Boltzmann equation in r2SCAN run on Zn3MoN4 (Pmn21) finished: r2SCAN BTE coherent share of κ_lat at 300 K = 0.84 %, κph anisotropy ratio (max/min, 300 K, r2SCAN-BTE) = 1.22, r2SCAN phonon thermal conductivity κph in the direction of poorest heat conduction at 300 K = 28.9 W/(m·K), mean relative phonon linewidth at 300 K (BTE, r2SCAN) = 1.08 %, average κL at 300 K (BTE, r2SCAN) = 31.42 W/(m·K)
r2SCAN+U run on monoclinic iridium vanadium oxide (IrVO5) (C2/c, no. 15) finished: D_calc = 5.86 g/cc, energy above the lowest-energy combination of other phases = 54 meV/atom, total density of states (TDOS) at EF = 0.11 per eV per atom